DFT results

Formula; Symmetry; System; Theory; Remark; Result; measured
tetragonal O3W; P4/ncc; +1.5% uniaxial strain along [001]; PBEsol; -; theoretical energy gap 1.01 eV; O3W (P21/c): band gap = 2.6 eV (n-type)
Hf4N5; C2/m; -; optB88-vdW; doubtful: it includes the strain energy of another functional's geometry; ΔHf -2.07 eV per atom; -
LiNbO3-type ZnSnO3; R3c; -; PBEsol; -; bulk modulus B0 183 GPa; -
C4Cr3Nb; Pm-3m; -; PET-OMat-S (machine-learned potential); -; softest optical mode frequency at q = 0 (negative if unstable) -80.89 cm^-1; -